Simulation summary

When the (10-14) surface plane of InHgSbTe [R3m] is calculated with r2SCAN+rVV10, the surface energy per unit area is 0.45 J/m². We ran r²SCAN on the (01-12) surface plane of intermetallic FeCo4Al [P3m1] and found that its surface energy per unit area is 2.33 J/m². We ran r²SCAN on the (100) surface plane of intermetallic DyTl3 [Pm-3m] and found that its surface energy per unit area is 0.70 J/m². We ran r2SCAN+rVV10 on the (010) surface plane of LiSn3Te4 (lithium tin telluride) [Cmmm] and found that its surface energy per unit area is 0.33 J/m². We ran r2SCAN+U on the (10-14) surface plane of Mg2FeAlTi2P6O24 [R3] and found that its surface energy per unit area is 0.72 J/m². When the (10-1) surface plane of Na2NiO3 (sodium nickel oxide) [C2/m] (spin polarization neglected) is calculated with r²SCAN, the surface energy per unit area is 0.77 J/m². We ran r²SCAN on the (001) surface of Cu8InSn3S12 [P1] and found that its surface energy per unit area is 0.36 J/m². When the (103) surface plane of Zn3BeO4 (zinc beryllium oxide) [I-42m] is calculated with r2SCAN+rVV10, the surface energy per unit area is 1.69 J/m².